Computed values

Compound	System	Method	Remark	Core-level Hf 4f7/2 binding-energy shift (relative to Hf bonded to 4 O in gaseous Hf(OMe)4) [eV]	Initial-state part of the Hf 4f7/2 shift (relative to Hf bonded to 4 O in gaseous Hf(OMe)4) [eV]	Final-state (screening) part of the Hf 4f7/2 shift (relative to Hf bonded to 4 O in gaseous Hf(OMe)4) [eV]
monoclinic HfO₂(1̄11) hydroxylated to 2.3 bridged and 2.3 terminal OH groups/nm²	Hf atom (in C3H9HfO3; bonded to 3 O, and to 2 O of the surface) of the adsorbed product of the step O-H* + Hf(OMe)4 → O-Hf(OMe)3* + MeOH, coverage 0.76 × 10¹⁴ cm⁻²	r²SCAN ΔSCF on r²SCAN+rVV10 geometries	not checked against measurements; the product may have lower forms; less sure for a transition metal in a compound	-0.21	0.99	-1.20